First-principles data

Calculations on hydrogen solute at the Σ11[11̄0](113) symmetrical tilt grain boundary in face-centered cubic aluminum (1 solute atom per 0.93 nm²) with r2SCAN meta-GGA (remark: this method missed its lab check) yield a segregation energy from an interstitial site in bulk Al (negative if bound) (most stable site) of -0.24 eV.
With r2SCAN meta-GGA, we obtain for O at the Al(111)/TiN(111) coincidence interface with Ti-terminated TiN (A = 0.90 nm² per solute, coincidence lattice of 13:12 surface meshes, azimuthal rotation 16.1°, TiN strained by -1.7% and -1.7%) (remark: not checked against measurements; an idealized interface, with no sites tried inside the TiN) a segregation energy from an interstitial site in bulk Al (negative if bound) (most stable site) of -0.26 eV.